When Al2Nb6O11 [P-3m1] is calculated with hybrid DFT (HSE06), the theoretical smallest valence-to-conduction band separation at the same k-point is 2.02 eV.
We ran DFT (r2SCAN) on Sr8Hf3Ge5O24 [Pm-3m] and found that its decomposition energy (negative if stable) is 29 meV/atom.